[PBEsol] N2OTi2 (I4/mmm, tetragonal) (remark: doubtful): hole effective mass mh* harmonically averaged over directions = 0.509 m₀